DFT results

1. 3C-silicon carbide, cadmium-for-silicon substitution (Cd$_{Si}$), defect charge of -2: DFT-r2SCAN d_Cd–C (4 nearest C) 2.16 Å, Cd–C bond-stretching force constant (4 nearest C neighbours) 8.7 eV/Å²